{"formula": "CuC3NH4I", "case": "point defect V_N⁰ in a sheet, 40-atom cell", "xc": "DFT (PBEsol)", "remark": "doubtful: the moment doesn't fit the electron count, so bands are partly filled on this k-mesh", "M_tot per cell [μB]": 0.776, "maximum spin magnetic moment on a single atom [μB]": 0.088}
{"formula": "Cs2MgFeC6N6", "sg": "Fm-3m", "case": "point defect Al_C, 1 in 12", "xc": "DFT (PBEsol)", "M_tot per cell [μB]": 1, "maximum spin magnetic moment on a single atom [μB]": 0.505}
{"formula": "Mg2TiO4", "sg": "Pbam", "case": "titanium-site vanadium, 1 in 4", "xc": "DFT (r2SCAN)", "M_tot per cell [μB]": 1, "maximum spin magnetic moment on a single atom [μB]": 0.840}
{"formula": "CrIr7", "sg": "Fm-3m", "case": "point defect Au_Ir (next to 12 Ir), 1 in 28", "xc": "DFT (LDA)", "remark": "doubtful", "M_tot per cell [μB]": 4.19}